r²SCAN+rVV10 with HSE06 band edges gives AlN (10-10) [P6_3mc] contacted by Ti3AlC2 (0001) [P6_3/mmc], lattice match 4 (remark: this method failed a lab check: a barrier's change between two metals on one substrate) an Ec − EF at the interface of 2.34 eV and an EF − Ev at the interface of 3.31 eV.

r²SCAN+rVV10 gives Fm-3m NaCl(110) on P-4m2 InGaP2(112) [zincblende (110)], fit 3 a work of separation (WoS) of 0.721 J/m², a d_min (film–substrate) of 2.55 Å and an interface dipole of -1.37 eV.